Simulation summary

At the r²SCAN on HSE06 geometries level, the H<sub>i</sub>–Ti<sub>Hf</sub> pair in ferroelectric orthorhombic hafnium(IV) oxide (charge -3, spin 1, about C1 symmetry, nucleus: Ti with 7 O at 2.18 to 2.41 Å, part of the defect and with the most spin) (remark: transition-metal guests' couplings missed their lab check; the electron may be partly the host's own; the orbital term is left out, and may be large; in a test radical the isotropic part was over 25% off the all-electron value) shows a ⁴⁷Ti anisotropic hyperfine coupling b (A∥ = a + 2b) of -1.79 MHz.